{"compound": "methylated amorphous SiO2 (a model of SiOCH), with 2.8 Si-CH3 and 1.4 OH per nm²", "system": "reaction O-H* + SiMe3Cl → O-SiMe3* + HCl (SiMe3Cl = chlorotrimethylsilane), 1.45 nm² cell", "method": "r2SCAN+rVV10", "remark": "this method missed its lab check on barriers; one patch of a glass that a learned potential made; the slab may have a lower form", "transition-state energy relative to the adsorbed state [eV]": 1.38, "ETS − E(separated reactants) [eV]": 0.77}
{"compound": "H-terminated Si(111) (one H per surface Si atom)", "system": "etch step (*Si)GeCl3 → *SiCl + GeCl2(g) (GeCl2 leaving), simulation box with 1.15 nm² in-plane area", "method": "HSE06-D3(BJ)//r2SCAN+rVV10 with a CCSD(T) cluster correction", "remark": "r2SCAN+rVV10 missed its lab check on barriers", "reaction barrier [eV]": 1.37, "activation energy of the reverse reaction starting from the adsorbed products [eV]": 0.93}